{"formula": "antipolar Pbca phase of ZrO2 with 12.5% of the cations replaced by Si, layer by layer, in adjacent cation planes normal to the b axis of the ferroelectric phase", "case": "supercell of Zr28Si4O64, σij = 0 for all components", "xc": "r2SCAN+rVV10", "mean Bader charge of Si [e]": 3.30, "mean Bader charge of Zr [e]": 2.69, "mean Bader charge of O [e]": -1.38}
{"formula": "reaction Mo((CH3)3CN)2Cl2* → Mo(CH3C(CH2)(CH3)N)((CH3)3CN)Cl2* + H* on Mo(110) precovered with 6.8 N per nm²", "case": "simulation cell of 1.75 nm² in the surface plane", "xc": "RPBE//rev-vdW-DF2", "remark": "the surface itself rearranges; the layer rearranges into a higher form than its reference, and a lower one may exist; it may split as it lands; the reactant is unbound in this method, so this means little", "activation barrier from the adsorbed reactant [eV]": 1.10}
{"formula": "bare TiN(100) surface", "case": "reaction Ru(dmbd)(CO)3 → Ru(CO)3* + dmbd* (Ru(dmbd)(CO)3 = tricarbonyl(2,3-dimethylbutadiene)ruthenium) at a full inhibitor layer of ethanol (bound by EtOH → C2H5O* + ½ H2; 6.7 per nm²), less one molecule per cell,, lateral cell area: 1.78 nm²", "xc": "optB88-vdW//r2SCAN+rVV10", "remark": "not checked against measurements; a structure isn't fully relaxed; from a constrained structure, not a true saddle; its electronic state is in doubt", "activation barrier (from the adsorbed state) [eV]": 2.27}
{"formula": "two H sitting in one O vacancy of amorphous In2O3", "xc": "HISS", "remark": "a learned potential made the glass; not checked against measurements; in r2SCAN it would probably ionise first at some sites", "standard deviation over sites of the lowest single-hop barrier (charge 0, from two H on metals to one H on metal and a hydroxyl) [eV]": 0.20, "standard deviation over sites of the lowest single-hop barrier (charge 0, H moves among the metals) [eV]": 0.48}
{"formula": "otherwise H-covered Si(001)-2×1", "case": "reaction Si2H6(g) → Si2H5* + H* (dissociative adsorption; Si2H5 goes to the Ge atom and H to the Si atom) at the two atoms of one dimer (bare Si and bare Ge), 2.36 nm² cell", "xc": "ωB97M-V//r2SCAN+rVV10 with a CCSD(T) cluster correction", "remark": "r2SCAN+rVV10 missed its lab check on barriers", "activation barrier (from the adsorbed state) [eV]": 0.34, "transition-state energy (relative to the separated reactants) [eV]": -0.20, "reverse barrier [eV]": 2.23, "overall barrier (largest rise from any state to a later one) [eV]": 0.34}
{"formula": "molecular O2 interstitial defect in low-density a-InGaZnO4 (5.24 g/cc)", "case": "charge -1, as a superoxide ion, with O bonded to Ga at 2.06 Å, Zn at 2.22 Å, and O bonded to In at 2.36 Å", "xc": "r²SCAN", "remark": "a learned potential made the glass", "O-O bond length [Å]": 1.330, "highest harmonic wavenumber of the defect's atoms, with the host held [cm-1]": 1132, "mean Bader charge of that O [e]": -0.39}
{"formula": "a-In-Zn-O (cation ratio In:Zn = 5:1)", "case": "O atom (bonded to 3 In and 1 Zn; 2.83 Å from the defect) at an O vacancy (charge +2; the missing O was bonded to 4 In; nearest metals In at 2.3 Å, In at 2.5 Å, In at 2.6 Å, In at 2.7 Å and Zn at 3.2 Å)", "xc": "r²SCAN", "remark": "such values missed their lab check; a learned potential made the glass; the sign means little, as η is near 1", "quadrupole coupling C_Q of ¹⁷O [MHz]": 2.77, "field-gradient asymmetry η": 0.97}
{"formula": "gas-phase dissociative electron attachment e⁻ + CuCp(N2) → CuCp⁻ + N2", "xc": "B2GP-PLYP-D3(BJ)//ωB97X-D3(BJ)", "remark": "not checked against measurements; a structure keeps a stray imaginary mode", "thermochemical threshold energy at 0 K [eV]": 0.42}
{"formula": "Ni(PF3)4 adsorbed on Ni/Si-terminated NiSi(111) precovered with 2.6 H per nm²", "case": "1.54 nm² cell", "xc": "rev-vdW-DF2", "remark": "this method missed its lab check on clean surfaces", "adsorption energy (negative if bound) [eV]": -0.52, "change in adsorption energy from the clean surface (positive if weaker) [eV]": 0.01}
{"formula": "compressively strained SiO2/Si(001) (1.5% biaxial)", "case": "O atom (bonded to 2 Si at 1.61 to 1.63 Å with an angle of 166°; 1.6 Å from the defect's centre; 0.4 Å into the amorphous SiO2 from the interface) at a Si dangling bond (backed by two Si and one O) (charge 0; spin moment 1 μB; 0.8 Å into the Si from the interface) in a stack", "xc": "HSE06 ΔSCF", "remark": "atoms' shifts narrowly missed their lab check; one small model of the interface; the mean of any spin-split line", "core-level O 1s binding-energy shift (relative to the same atom without the defect) [eV]": -0.02}
{"formula": "(0001)-oriented wurtzite Al0.75Sc0.25N between shorted (111)-oriented nickel electrodes", "case": "single-domain ordered-alloy slab with 8 cation planes, minority cations forming zigzag chains, fcc nickel strained to fit the slab, atomically abrupt interfaces", "xc": "RPBE on r2SCAN+rVV10 geometries", "remark": "the same calculation in HSE06 missed its lab check", "electron barrier (interface that the polarization points away from) [eV]": 1.85, "electron barrier (interface that the polarization points toward) [eV]": 2.14, "hole barrier (interface that the polarization points away from) [eV]": 1.90, "hole barrier (interface that the polarization points toward) [eV]": 1.60}
{"formula": "Zr(OiPr)4 adsorbed on bare Cu(111)", "case": "undissociated, 0.67 molecules/nm²", "xc": "r2SCAN+rVV10", "shortest bond from adsorbate Zr to surface Cu [Å]": 3.20, "shortest bond from adsorbate O to surface Cu [Å]": 2.12, "largest change in Zr-O bond length on adsorption [Å]": 0.079, "largest change in C-O bond length on adsorption [Å]": 0.029, "largest change in C-H bond length on adsorption [Å]": 0.012}
{"formula": "COH on the Si-terminated (111) surface of CoSi2", "xc": "rev-vdW-DF2", "net Bader charge on the adsorbate [e]": -0.68, "work function change on adsorption (one adsorbate per 1.12 nm²) [eV]": -0.40, "highest harmonic wavenumber of the adsorbate [cm-1]": 3447}
{"formula": "amorphous indium gallium zinc oxide with an atomic ratio of In:Ga:Zn = 1:1:2", "case": "Zn atom (neighbours O at 1.90, 1.98, 2.02 and 2.06 Å; nearest metal Zn at 3.05 Å; 2.55 Å from the defect) at interstitial H (charge +1; as a hydroxyl; nearest metals Zn at 2.5 Å, Zn at 2.6 Å, In at 2.8 Å, Zn at 2.8 Å and Zn at 2.9 Å)", "xc": "LAK on r2SCAN geometries", "remark": "such values missed their lab check; a learned potential made the glass; the sign means little, as η is near 1", "quadrupole coupling C_Q of ⁶⁷Zn [MHz]": 16.1, "field-gradient asymmetry η": 0.89}
{"formula": "wurtzite Al0.67Sc0.33N with Mg on 8.33% of the cation sites and Hf on 8.33% of the cation sites", "case": "stress-free, one quasi-random Al24Sc16Hf4Mg4N48 cell", "xc": "r2SCAN+rVV10", "remark": "not checked against measurements", "lattice constant a [Å]": 3.354, "lattice constant c [Å]": 4.918}
{"formula": "β-Ga2O3", "case": "substitutional Si impurity at the Ga site, +1 charge state, 4-fold coordinated Ga site, Cs symmetry", "xc": "RPBE at r2SCAN's lattice", "mean distance from Si to 4 O neighbours (for the defect's Si) [Å]": 1.658}
{"formula": "T-phase (P42/nmc) ZrO2 (101) film with 5 layers of metal ions and vacuum on both sides", "case": "indexed with a = 3.6 Å, b = 3.6 Å, c = 5.2 Å, 4 × (O → NH) per 45 Å² on each surface", "xc": "PBEsol on r2SCAN+rVV10 geometries", "remark": "not checked against measurements", "surface energy (mean of both faces, relative to the crystal and free NH3 and H2O at 0 K) [J/m²]": 2.68, "energy relative to the bulk monoclinic (P21/c) phase and free NH3 and H2O at 0 K [meV per cation]": 838.1, "energy of the crystal that it was cut from relative to the bulk monoclinic (P21/c) phase [meV per cation]": 78.7, "energy change from the bare film (per O replaced by NH, taking up NH3 and giving off H2O, negative if favorable) [eV]": 1.054}
{"formula": "alpha-quartz SiO2", "sg": "#154", "case": "Li–C complex (Li_i–C_O), defect charge 0, C1 point symmetry", "xc": "r²SCAN", "remark": "further local modes may be missing", "mean distance from C to 3 Si neighbours (for the defect's C) [Å]": 1.841, "net spin moment [μB]": 1}
{"formula": "SiFN(CH3)2* decomposition to N(CH3)2* + SiF* on an Si-terminated IrSi(011) slab with axes labelled so that b < a < c", "xc": "r2SCAN+rVV10//rev-vdW-DF2", "remark": "not checked against measurements", "reaction energy (each species adsorbed separately) [eV]": 0.83}
{"formula": "amorphous indium gallium zinc oxide with an atomic ratio of In:Ga:Zn = 1:1:4", "case": "In atom (neighbours O at 2.06, 2.14, 2.15, 2.16 and 2.36 Å; nearest metal Zn at 2.99 Å; 5.03 Å from the defect) at an O vacancy (charge +1; the missing O was bonded to 4 Zn; nearest metals Zn at 1.9 Å, Zn at 2.1 Å, Zn at 2.3 Å, Zn at 3.1 Å and In at 3.5 Å)", "xc": "HSE06 on r2SCAN geometries", "remark": "a learned potential made the glass; this form is never the stable one in HSE06", "net s spin on the atom (in its PAW sphere) [electrons]": 0.002, "net p spin on the atom (in its PAW sphere) [electrons]": 0.001, "net d spin on the atom (in its PAW sphere) [electrons]": 0.000}
{"formula": "single Mo adatom on Ru(0001) with Mn in a quarter of its top layer", "xc": "PBEsol", "remark": "the added element's arrangement is assumed", "distance to the nearest Ru atom (at the easiest hop's saddle) [Å]": 2.27, "height above the clean surface's outermost atom (at the easiest hop's saddle) [Å]": 1.70, "Bader charge (at the easiest hop's saddle) [e]": 0.36, "magnitude of its Hirshfeld spin moment (at the easiest hop's saddle) [μB]": 0.33}
{"formula": "HfO2 in the polar orthorhombic Pca2_1 structure with La replacing 6.25% and Y replacing 6.25% of the cations, charge-balanced by vacancies on 3.12% of the O sites", "case": "σ = 0, Hf28La2Y2O62 SQS (one configuration), homogeneous P reversal through Pbcm, O anions traversing the metal planes", "xc": "HSE06 on r2SCAN+rVV10 geometries", "calculated band gap (at the transition state) [eV]": 5.06}
{"formula": "zinc blende CdTe", "sg": "#216", "case": "substitutional Au impurity at the Cd site", "xc": "DD-RSH-CAM", "remark": "a further charge may be stable; this method missed its lab check", "highest stable charge [e]": 0.00, "lowest stable charge [e]": -1}
{"formula": "aqueous-phase silicon–oxygen bond cleavage by H3PO4 in hydrogen silsesquioxane modeled as the SiH3–OSiH3 cluster", "case": "with 3 extra water molecules treated explicitly, 1 mol L⁻¹ etchant, direct pathway involving no adduct", "xc": "PBE0-D3(BJ)/SMD//B3LYP-D4", "remark": "this method missed its lab check; a lower path may exist", "Gibbs energy barrier at 25 °C (largest rise from the reactants or any minimum reached first) [kJ/mol]": 55.7, "log10 of the Eyring rate per bond in s⁻¹ (25 °C, 1 mol/L of etchant)": 3.0}